First-principles data

1. orthorhombic La₂Fe₉Al [Cmmm]: DFT (r2SCAN) B0 95 GPa
2. rhombohedral BaLa₂Ni₉ [R-3m]: DFT (r2SCAN) B0 112 GPa
3. rhombohedral Ce₂Co₁₅Al₂ [R-3m]: DFT (r2SCAN) B0 153 GPa
4. orthorhombic ScFe₂BC [Cmcm]: DFT (r2SCAN) B0 185 GPa
5. Y2Pt3GaAl4 [P-4m2]: DFT (r2SCAN) B0 125 GPa
6. Ti3NiIr2Al3 [P-62m]: DFT (r2SCAN) B0 184 GPa
7. tetragonal Sc₂IrIn₈ [P4/mmm]: DFT (r2SCAN) B0 77 GPa
8. Sr3Co2TiO9 [C2]: r²SCAN+U B0 135 GPa
9. tetragonal CaAl₂Cl₈ [I4₁/acd]: r²SCAN+rVV10 B0 16 GPa
10. MnAl2 [I41/amd]: DFT (r2SCAN) B0 96 GPa
11. orthorhombic ScVCo₂Sb₂ [Pmn2₁]: DFT (r2SCAN) B0 138 GPa
12. SrSi(AsO4)2 [C2/m]: DFT (r2SCAN) B0 81 GPa
13. rhombohedral BaMg₁₂Au₆ [R-3m]: DFT (r2SCAN) B0 46 GPa
14. tetragonal Y₄ZnSe₃ [I4/mmm]: DFT (r2SCAN) B0 74 GPa
15. Pd2CuAg [P4/mmm]: DFT (r2SCAN) B0 154 GPa
16. V8C3N2 [C2/m]: DFT (r2SCAN) B0 239 GPa
17. tetragonal Li₂InGaTe₄ [I-4]: r²SCAN+rVV10 B0 30 GPa
18. monoclinic V₃Si₂O₈ [Pc]: r²SCAN+U B0 186 GPa
19. C14H15BrO [P21]: r²SCAN+rVV10 B0 13 GPa
20. tetragonal MnSn₄Se₅ [I4]: r²SCAN+rVV10 B0 38 GPa
21. cubic YNi₂ [Fd-3m]: DFT (r2SCAN) B0 129 GPa
22. hexagonal Sr₃SbAs₂ [P-62m]: r²SCAN+rVV10 B0 41 GPa
23. monoclinic TaRhPt₄ [C2/m]: DFT (r2SCAN) B0 280 GPa
24. orthorhombic ScTi₂Ru [Immm]: DFT (r2SCAN) B0 126 GPa